DFT results

LDA gives CaZnO₂ (#115) a hole effective mass (harmonic mean over directions) of 3.320 m_0. GGA-PBEsol gives In₂TeS (#31) a hole effective mass (harmonic mean over directions) of 0.433 m_0, a VRH shear modulus G of 17.57 GPa, a Young's modulus E in the Hill approximation of 43.91 GPa, a ν_VRH of 0.249 and an isotropic aggregate V_P of 2.985 km s⁻¹.